First-principles data

Formula; Symmetry; System; Functional; Result
BaPdCd; P63/mmc; -; r²SCAN; cell volume per atom 29.3 Å3/atom
RbSnCl2F; Cm, #8; -; r²SCAN; cell volume per atom 28.4 Å3/atom
CsBiPtO3; C2/m, #12; -; HSE06, on the structure from r²SCAN; optical dielectric constant ε∞ calculated with HSE06 3.68
La2SiBr2; P2_1/m, #11; -; PBEsol; ΔEf -1.45 eV atom⁻¹
K2ZrS3; Cmc2_1, #36; gap: HSE06, wavelength: 589, thickness: 500; r²SCAN+rVV10 with independent particles and HSE06's gap, where absorption reaches 1 per μm; photon energy at which the absorption coefficient reaches 1 μm⁻¹ 2.77 eV
thallium magnesium chloride; Pm-3m, #221; -; a fit to the RPA's screening (on r²SCAN's bands); screening parameter 1.27 Å⁻¹
RhTe3; Pnma; -; r²SCAN+D4; "density ρ 7.22 g/cm^3; formation energy ΔEcp relative to the most competing phases 67 meV/atom; Fermi-level density of states 0.34 per eV per atom"
Hf2InN; P6_3/mmc, #194; -; r²SCAN+rVV10; "current spin polarisation (positive for majority spin) 0.0 %; rms Fermi velocity 5.59 10⁵ m/s; smallest unscreened plasma frequency for any polarisation direction 3.77 eV; resistivity–MFP product 17.3 10⁻¹⁶ Ω m²; (ρλ)_min (best transport axis) 17.2 10⁻¹⁶ Ω m²; resistivity scaling figure of merit ρ0 × λ (worst axis) 17.5 10⁻¹⁶ Ω m²"
NaLa2O2(PO4); C2, #5; -; r²SCAN+rVV10; "density ρ 4.75 g/cm^3; cohesive energy Ec 6.18 eV atom⁻¹"
Ca4IrN3; Amm2, #38; -; r²SCAN+rVV10; ratio of the largest to the intermediate principal plasma frequency 18.7
Tl2Ag2SiS4; Ibam, #72; -; r²SCAN+rVV10; formation energy ΔEcp relative to the most competing phases -10 meV/atom
rock-salt thallium iodide; -; -; r²SCAN+rVV10; "largest principal effective mass of holes 0.39 m_0; energy separation to the next band at the valence band maximum 1.37 eV; closest approach in energy of the next band to the lowest conduction band in the vicinity of the CBM 1.28 eV; minimum VB1–VB2 splitting over states near the VBM 1.26 eV"